Simulation summary

Crystal	Symmetry	Method	Remark	Bulk modulus [GPa]
MgScZn4	Pmmm	PET-OMat-S (machine-learned potential)	-	65
HfNi2P2	I4/mmm	HSE06 hybrid DFT	-	204
NbPdZn2	P4/mmm	DFT (PBEsol)	doubtful: it relaxed to a cell whose proportions differ from the given one's by over 8%	162
ZrWGe2Si2	C2/m	DFT (PBEsol)	-	154